Calculated properties

## ScPtGa (Pnma), (010) top surface, current in that plane and perpendicular to [100], single crystal with fully diffuse surfaces
r2SCAN + a Boltzmann size-effect model results
remark: not checked against measurements; its bulk resistivity comes from a calculation that missed its lab check
thin-film resistivity at 295 K and 5 nm thickness: 64.2 μΩ cm
thin-film resistivity at 295 K and 10 nm thickness: 53.2 μΩ cm
thin-film resistivity at 295 K and 20 nm thickness: 47.2 μΩ cm

## wolfram (W) (Im3̄m), ordered substitutional alloy with As occupying 1/16 of the W sites, neutral W₁₅As supercell, space group Pm-3m
DFT (r2SCAN) results
average cell edge a reduced to the host unit cell: 3.160 Å

## CH3NH adsorbed on Al-terminated NiAl(100)
r2SCAN+rVV10//rev-vdW-DF2 results
remark: the same calculation in rev-vdW-DF2 missed its lab check
reaction energy to form it from the gases CH₄, NH₃ and H₂: -0.78 eV

## beta-trisilicon tetranitride, Os dopant on a Si site (OsSi), charge +1, spin 1/2, about Cs symmetry, nucleus: Si with 4 N at 1.71 to 1.73 Å, 3.02 Å from the atom with the most spin, mean of 2 alike
PBEsol on HSE06 geometries results
spin-up minus spin-down electron count in the atom's Voronoi cell: 0.007 electrons

## rock salt magnesium monoxide, Nb dopant on a Mg site (NbMg), charge +2, spin 1/2, about D4h symmetry, nucleus: Nb with 6 O at 2.00 to 2.09 Å, part of the defect and with the most spin
r2SCAN on HSE06 geometries results
remark: transition-metal guests' couplings missed their lab check; much of the isotropic part may be the PAW potential's error; the PAW potential put a test molecule's isotropic part far off; the orbital term is left out, and may be large; in a test radical the isotropic part was over 25% off the all-electron value
A_iso(⁹³Nb): -271 MHz

## BN (F-43m), Zn on B's site, charge +1, spin 1, about C3v symmetry, nucleus: B with 4 N at 1.56 to 1.57 Å, 2.8 Å from the atom with the most spin, mean of 3 alike
hybrid DFT (HSE06) results
remark: in a test radical the isotropic part was over 25% off the all-electron value
principal ¹¹B hyperfine coupling constant of smallest magnitude: -1.48 MHz
middle ¹¹B hyperfine tensor eigenvalue (ordered by magnitude): -2.11 MHz
¹¹B principal hyperfine component Azz (largest in magnitude): -2.40 MHz
core-polarization contribution to the ¹¹B isotropic hyperfine coupling constant: 0.18 MHz

## homoepitaxial Fe adatom on Fe(110)
RPBE results
shortest adatom–Fe bond length at the saddle point of the hop with the lowest activation energy: 2.30 Å
hTS of the easiest hop (zero at the clean surface's outermost atom): 1.81 Å
Bader charge at the saddle point for the most favorable hop: 0.14 e
magnitude of the Hirshfeld atomic spin population N↑ − N↓ of the adatom at the easiest hop's saddle point: 3.26 μ_B

## the aqueous cleavage of the Si-N bond of Si(SiH3)3-NHSiH3 (a cluster model of silicon-rich nitride) by HF, 3 further explicit waters, etchant at 1 mol/L, associative path
LC-ωPBE-D3(BJ)/SMD//B3LYP-D4 results
remark: this method missed its lab check; no saddle was found, so a constrained structure stands in for it
free energy of the second transition state (Si–N bond breaking) relative to the isolated reactants at 25 °C: 7.6 kJ mol⁻¹

## fluorinated (1̄11) surface of monoclinic HfO₂ with 18.3 fluorine atoms per square nanometer, one impact of a neutral 25 eV Xe atom, normal incidence, aimed 0.1 Å from the highest Hf atom, on a line passing 0.54 Å from an F 1.8 Å above the top and 0.10 Å from an Hf at the top, slab at 0 K
r2SCAN molecular dynamics results
remark: one trajectory, not a mean
max. Xe depth relative to the highest host atom (positive below, negative above): -1.66 Å
shortest distance reached between the projectile and any fluorine atom: 1.96 Å
shortest distance reached between the projectile and any hafnium atom: 2.18 Å
shortest distance reached between the projectile and any oxygen atom: 2.53 Å

## hexagonal SiC (4H, P6₃mc) with 3.0×10²¹ Be atoms/cm³ occupying 6.25% of the C positions, dopants: neutral and periodic, site: quasi-cubic, neighbors: 4 Si, lattice: undoped r2SCAN, site symmetry: 3m, SOC: off
LAK on r2SCAN geometries results
remark: not checked against measurements; another form is close in energy, and other methods may prefer it; the valence band edge is ill-defined
computed average energy above EV of the second-lowest minority-spin defect band in the gap: 1.01 eV
computed minimum of the second-lowest minority-spin dopant-induced band in the gap relative to the valence band maximum: 0.68 eV
computed E_top − E_VBM of the second-lowest minority-spin impurity band in the gap: 2.33 eV
filling of the second-lowest minority-spin impurity band in the gap: 81 %
Be share of the second-lowest minority-spin impurity band in the gap: 30 %
contribution from atoms neighbouring the Be impurity to the second-lowest-lying minority-spin defect band in the gap: 33 %

## NbCl₄(AsH₃) + Cl⁻ channel of DEA to gaseous NbCl₅(AsH₃)
CCSD(T)//ωB97X-D3(BJ) results
remark: not checked against measurements
thermochemical threshold at 0 K: -0.60 eV

## elementary step Si₃H₈* → SiH₃SiHSiH₃* + H* on the Co/Si-terminated CoSi(100) surface precovered by 3.2 Me-amd nm⁻², 1.56 nm² cell, Me-amd: N,N'-dimethylacetamidinate
RPBE//rev-vdW-DF2 results
remark: not checked against measurements; it may split as it lands; the layer rearranges into a lower form than its reference; the layer has a lower arrangement that the search missed
reaction energy relative to isolated adsorbed species, without coadsorbate interactions: 1.15 eV

## MgAl2O4 spinel (Fd-3m), Bi on Al's site
DD-RSH-CAM results
Bi–O nearest-neighbour bond length for charge -2: 2.29 Å
off-centre displacement of the Bi atom at charge -2: 0.01 Å
Bi–O nearest-neighbour bond length for charge -3: 2.40 Å
off-centre displacement of the Bi atom at charge -3: 0.01 Å
Bi–O nearest-neighbour bond length for charge -4: 2.48 Å
off-centre displacement of the Bi atom at charge -4: 0.03 Å

## uncovered (111) face of copper, band of the symmetric Cu-C stretch of C bonded to three Cu and O (mixed with the motion of the slab's own bonds; skeletal bend at Cu bonded to C and 9 Cu; one mode per cell) at the reacting site after the step Mo(CO)6 → Mo(CO)5* + CO*, 0.9 nm² surface cell
DFT-PBEsol results
remark: the product may have lower forms
⟨d⟩ of the stretching bonds: 2.000 Å

## N on O's site near the interface of amorphous HfO2 on amorphous InGaZn4O7, 0.7 Å into the amorphous HfO2 from interface 2, at a site bonded to 3 Hf, Fermi level at the VBM of amorphous InGaZn4O7, against N2 molecules and O2 molecules
HISS results
remark: one site in one model; includes a wider rearrangement of the stack; not converged with the cell's size; not checked against measurements
formation energy, charge state +2: -0.01 eV

## non-crystalline Ni₆₀Al₁₅N₂₅, quenched melt, moments initialised ferromagnetically, frozen lattice, total from two parallel spin currents
r2SCAN + Kubo-Greenwood on PBEsol geometries results
remark: the same calculation in PBEsol missed its lab check on glasses; spin mixing could raise it; some light atoms bonded to each other; this functional tends to overestimate metals' moments; a learned potential made the glass
residual resistivity: 227 μΩ cm